Calculated properties

Calculations on gaseous POF (name: fluorooxophosphorus) with binary-encounter-Bethe (BEB) theory on G0W0 levels//ωB97X-D3(BJ) (remark: not checked against measurements) yield a Maxwellian electron-impact ionization rate coefficient at Te = 2 eV of 3.9e-17 m³/s, a Maxwellian electron-impact ionization rate coefficient at Te = 3 eV of 4.8e-16 m³/s, a Maxwellian electron-impact ionization rate coefficient at Te = 5 eV of 4.2e-15 m³/s and a Maxwellian electron-impact ionization rate coefficient at Te = 10 eV of 2.8e-14 m³/s.
Calculations on an extra Zn atom in amorphous Ni60Nb40 (relaxed from the largest voids, mean over sites) with RPBE on r2SCAN geometries (remark: not checked against measurements; a learned potential made the glass) yield a formation energy in the Zn-rich limit (bulk Zn reference) of 0.51 eV and an E_sol at the saddle point of the easiest hop, referenced to bulk Zn of 1.68 eV.
Calculations on the post-reactive complex in the gas-phase abstraction reaction of Ti(CH₃)Cl₃ with CH₃ to give Ti(CH₃)Cl₂ and CH₃Cl (S = 1/2) with PBE0-D3(BJ)//ωB97X-D3(BJ) (remark: not checked against measurements) yield a relative enthalpy ΔH at 298 K (isolated reactants taken as zero) of 0.0 kJ/mol.
With HSE, we obtain for the N–W complex (N_O–W_Hf) in ordered Hf₀.₅Zr₀.₅O₂ [#7] (polar orthorhombic phase, Hf and Zr in alternate (001) planes, charge -1, spin 1, on the O site with 2 Hf and 2 Zr at a mean 2.19 Å, about C1 symmetry, nucleus: N with 1 W at 2.05 Å, 2 Zr at 2.09 to 2.18 Å and 1 Hf at 2.19 Å, part of the defect, 2.05 Å from the atom with the most spin) an isotropic ¹⁴N hfcc of -1.74 MHz, a ¹⁴N dipolar HFCC A_dip (A∥ = A_iso + 2A_dip) of -1.06 MHz, a ¹⁴N quadrupole coupling constant e²qQ/h of 1.22 MHz, a quadrupolar asymmetry parameter ηQ of 0.32, a spin density integrated over the atom's Voronoi cell of 0.069 electrons and a spin-up minus spin-down s occupation in the atom's PAW sphere of -0.001 electrons.
With r2SCAN ΔSCF on r2SCAN+rVV10 geometries, we obtain for a C atom (bonded to O and Ru, and to 3 Mo of the surface; one of 2 alike) of intact adsorbed tricarbonyl(1,3-cyclohexadiene)ruthenium on (110) surface of molybdenum with a 2×1 superstructure of oxygen in threefold hollows at half-monolayer coverage (coverage 0.89 × 10¹⁴ cm⁻²) (remark: its lab check passed, but had no case like this; a bond of the surface opens) a C 1s binding energy (referenced to the Fermi level, calibrated to one measured line) of 284.67 eV.
With HSE06 on r2SCAN geometries, we obtain for an O atom (bonded to 2 In and 2 Zn at 1.97 to 2.06 Å) in In-Ga-Zn oxide (amorphous, 5:1:3 metal atomic ratio) (melt-quench model no. 6, without defects) (remark: such values missed their lab check; a learned potential made the glass) a ¹⁷O quadrupole coupling constant (C_Q) of -2.05 MHz.
With optB86b-vdW, we obtain for monolayer InSe on a polar monolayer of α-In2Se3-type Ga2Te3 (1×1 on 1×1 cells, the polar layer strained to fit, the polar layer's dipole away from InSe, which lies on its sixfold side) (remark: not checked against measurements; rough, as the gap is nearly or fully closed; sensitive to the choice of valence shells) an energy per unit area required to separate the layers of 20.25 meV/Å^2 and a d_int (distance between the layers' facing atomic planes) of 3.120 angstrom.
With HSE, we obtain for an N dangling bond + H, backed by two Si, near the interface of Si₃N₄ on polar GaN faces (2.7 Å into amorphous Si₃N₄ from interface 1 (Ga face, (0001), of GaN)) (remark: one site in one model; a lower structure may be missing; a form with H as a separate proton is probably lower; not checked against measurements) an energy released on binding a free H atom when EF lies at the top of the GaN valence band of 4.24 eV.